Calculated properties

[HSE06 (relaxed in HSE06)] F on O's site in amorphous InGaZnO4 (cooled at 3 K/ps), at an O site originally bonded to Ga at 1.84 Å, In at 2.06 Å, In at 2.12 Å (remark: a learned potential made the glass; not checked against measurements; one site in one model): incorporation energy of ½F2 into the O vacancy (initial charge 0, final charge +1, Fermi energy at the CBM, negative if exothermic) = -4.16 eV, incorporation energy of ½F2 into the O vacancy (initial charge +2, final charge +1, Fermi energy at the CBM, negative if exothermic) = -4.33 eV
[transition-state theory on HSE06-D3(BJ)//r2SCAN+rVV10] otherwise H-saturated Si(001)(2×1) containing rebonded SB steps, reaction Si3H8(g) → SiH(SiH3)2* + H* (dissociative adsorption) at the two atoms of the upper terrace's last dimer (bare Si and bare Si), surface supercell of 4.73 nm² (remark: r2SCAN+rVV10 missed its lab check on barriers): log10 r (r in s⁻¹ per free site), from the gas phase at 1 Torr and 400 °C = 3.6, log10 r (r in s⁻¹ per free site), from the gas phase at 1 Torr and 600 °C = 2.9, log10 r (r in s⁻¹ per free site), from the gas phase at 1 Torr and 800 °C = 2.6, log10 r (r in s⁻¹ per free site), from the gas phase at 1 Torr and 1000 °C = 2.4, log10 k_ads→TS (k in s⁻¹) at 400 °C = 10.5, log10 k_ads→TS (k in s⁻¹) at 600 °C = 10.9